| Compound | System | Functional | Remark | Result |
|---|---|---|---|---|
| the reaction (Cp)* → cyclo[CCHCHCHCH]* + H* on Al/Cu-terminated θ-CuAl2(101) | - | harmonic transition-state theory on RPBE//rev-vdW-DF2 | - | decadic logarithm of the forward rate coefficient in s⁻¹ at 200 °C -0.1; decadic logarithm of the forward rate coefficient in s⁻¹ at 300 °C 2.2; decadic logarithm of the forward rate coefficient in s⁻¹ at 400 °C 3.8; base-10 logarithm of the per-site reverse rate constant in s⁻¹ at 300 °C and unit coverages 4.4 |
| N2O* decomposition to N2* + O* over Ir(111) in the presence of coadsorbed ethylcyclopentadienyl (EtCp) at 1.9 nm⁻² | slab area 1.61 × 10⁻¹⁴ cm² per cell | harmonic transition-state theory on rev-vdW-DF2 | this method missed its lab check on clean surfaces' barriers; no saddle was found on the path | decadic logarithm of the forward rate coefficient in s⁻¹ at 200 °C 12.9; decadic logarithm of the forward rate coefficient in s⁻¹ at 300 °C 13.0; decadic logarithm of the forward rate coefficient in s⁻¹ at 400 °C 13.1; base-10 logarithm of the per-site reverse rate constant in s⁻¹ at 300 °C and unit coverages -4.2; log₁₀ of the reaction probability per gas-surface collision at 300 °C, without blocking by the layer 0.0 |
| reaction Pt(CH3)2(cod)* + H* → Pt(CH3)(cod)* + CH4* on Pt(111) | cod: 1,5-cyclooctadiene | harmonic transition-state theory on r2SCAN+rVV10//rev-vdW-DF2 | the same calculation in rev-vdW-DF2 missed its lab check on barriers | log10 of the forward rate coefficient in s⁻¹ per surface site at 200 °C, for unit coverages of the reactants 3.4; log10 of the forward rate coefficient in s⁻¹ per surface site at 300 °C, for unit coverages of the reactants 5.2; log10 of the forward rate coefficient in s⁻¹ per surface site at 400 °C, for unit coverages of the reactants 6.4; base-10 logarithm of the per-site reverse rate constant in s⁻¹ at 300 °C and unit coverages 0.1 |
| Si3H8* → SiH3SiHSiH3* + H* on Co/Si-terminated CoSi(100) with 3.2 Me-amd per nm² | 1.56 nm² cell, Me-amd: N,N'-dimethylacetamidinate | harmonic transition-state theory on r2SCAN+rVV10//rev-vdW-DF2 | the same calculation in rev-vdW-DF2 missed its lab check on clean surfaces' barriers; it may split as it lands; the layer has a lower arrangement that the search missed; the barrier may be far too high, as the path may not begin at the reactant's lowest pose; the slab's lower magnetic state isn't used | decadic logarithm of the forward rate coefficient in s⁻¹ at 200 °C 3.5; decadic logarithm of the forward rate coefficient in s⁻¹ at 300 °C 4.8; decadic logarithm of the forward rate coefficient in s⁻¹ at 400 °C 5.7 |
| the reaction H2O2* → OOH* + H* on Rh(111) precovered with 6.0 Cl per nm² | 1.01 nm² cell | harmonic transition-state theory on r2SCAN+rVV10//rev-vdW-DF2 | the same calculation in rev-vdW-DF2 missed its lab check on clean surfaces' barriers; an adsorbed state may be short-lived; the slab's lower magnetic state isn't used | decadic logarithm of the forward rate coefficient in s⁻¹ at 200 °C 5.8; decadic logarithm of the forward rate coefficient in s⁻¹ at 300 °C 6.9; decadic logarithm of the forward rate coefficient in s⁻¹ at 400 °C 7.7; base-10 logarithm of the per-site reverse rate constant in s⁻¹ at 300 °C and unit coverages 10.1 |
| the reaction CH3NC(CH3)(O)NCH3* → Me-amd* + O* on Co(0001) | Me-amd: N,N'-dimethylacetamidinate | harmonic transition-state theory on optB88-vdW//rev-vdW-DF2 | the same calculation in rev-vdW-DF2 missed its lab check on barriers | decadic logarithm of the forward rate coefficient in s⁻¹ at 200 °C 12.0; decadic logarithm of the forward rate coefficient in s⁻¹ at 300 °C 12.3; decadic logarithm of the forward rate coefficient in s⁻¹ at 400 °C 12.5; base-10 logarithm of the per-site reverse rate constant in s⁻¹ at 300 °C and unit coverages -0.7 |
| the reaction CH3CH2I* → CH2CH2I* + H* on Ru(0001) precovered with 1.9 chd per nm² | 1.59 nm² cell, chd: 1,3-cyclohexadiene | harmonic transition-state theory on optB88-vdW//rev-vdW-DF2 | the same calculation in rev-vdW-DF2 missed its lab check on clean surfaces' barriers; only an estimate, as no saddle converged; may be too fast, as any rise to the separated fragments isn't counted; a reactant or product has no intact minimum; further bonds break past the saddle | decadic logarithm of the forward rate coefficient in s⁻¹ at 200 °C 1.5; decadic logarithm of the forward rate coefficient in s⁻¹ at 300 °C 3.3; decadic logarithm of the forward rate coefficient in s⁻¹ at 400 °C 4.7 |
| dissociation of adsorbed AlH3(N(CH3)3) into adsorbed AlH3 and adsorbed N(CH3)3 on Al-terminated Ni2Al3(10-11) | - | harmonic transition-state theory on RPBE//rev-vdW-DF2 | the barrier may be too low, as DFT didn't follow the whole path | decadic logarithm of the forward rate coefficient in s⁻¹ at 200 °C 4.6; decadic logarithm of the forward rate coefficient in s⁻¹ at 300 °C 6.2; decadic logarithm of the forward rate coefficient in s⁻¹ at 400 °C 7.3; base-10 logarithm of the per-site reverse rate constant in s⁻¹ at 300 °C and unit coverages 7.1; log10 of the probability of reaction per surface impingement from the gas at 300 °C -1.1 |